Computed values

## CaB2TiO6 (R-3c)
DFT-PBEsol results
softest optical mode frequency at q = 0 (negative if unstable): 67.19 cm^-1
relative permittivity εr (electronic contribution, averaged over directions): 4.106
mean long-wavelength refractive index: 2.026
Δn (ne − no): -0.237

## Al5AsSb4 (I-4, #82), under 1.5 GPa
DFT-PBEsol results
softest optical mode frequency at q = 0 (negative if unstable): 77.24 cm^-1
direction-averaged lattice contribution to the thermal conductivity at room temperature: 26.72 W/mK
κL (⊥ c, 300 K): 27.14 W/mK
κL along the c axis at room temperature: 25.88 W/mK
mean κ_lat of the monoisotopic crystal at room temperature: 27.11 W/mK

## Cd3SSe2 (I-4m2, #119)
DFT-PBEsol results
softest optical mode frequency at q = 0 (negative if unstable): 39.57 cm^-1
direction-averaged lattice contribution to the thermal conductivity at room temperature: 7.741 W/mK
κL (⊥ c, 300 K): 8.220 W/mK
mean κ_lat of the monoisotopic crystal at room temperature: 7.971 W/mK

## Zn3GaAl intermetallic (P63mc, #186)
PET-OMat-S (machine-learned potential) results
softest optical mode frequency at q = 0 (negative if unstable): 15.53 cm^-1

## Ti3PbB (Pm-3m)
DFT-PBEsol results
softest optical mode frequency at q = 0 (negative if unstable): 134.7 cm^-1

## nickel tin oxide (Ni2SnO4) (Fd-3m, #227)
DFT (r2SCAN) results
remark: not the ground state
softest optical mode frequency at q = 0 (negative if unstable): 145.7 cm^-1

## Ir2CuAgAl4 intermetallic (C222, #21)
hybrid DFT (HSE06) results
softest optical mode frequency at q = 0 (negative if unstable): 94.53 cm^-1

## Ca2InPN4 (Pmn21)
DFT (r2SCAN) results
softest optical mode frequency at q = 0 (negative if unstable): 80.41 cm^-1

## Al4BN5 (R3m, #160)
DFT-PBEsol results
softest optical mode frequency at q = 0 (negative if unstable): 129.0 cm^-1

## CrB-type VB, uniaxial strain ∥ [010]: -2.4%
DFT (r2SCAN) results
softest optical mode frequency at q = 0 (negative if unstable): 280.0 cm^-1

## ScTi3Ag4 intermetallic (I4mm, #107), lattice parameters set to Zr3ScAg4 values
MACE-MPA-0 (machine-learned potential) results
softest optical mode frequency at q = 0 (negative if unstable): 42.96 cm^-1

## hafnium cobalt nickel silicide (HfCoNiSi3) (R3m, #160), under biaxial strain of +1% in the (0001) plane
DFT (r2SCAN) results
softest optical mode frequency at q = 0 (negative if unstable): 107.8 cm^-1